{"formula": "orthorhombic Bi3AgO4Br2", "sg": "Amm2", "xc": "r2SCAN", "a [Å]": 5.549, "b lattice parameter [Å]": 5.565, "lattice constant c [Å]": 12.65}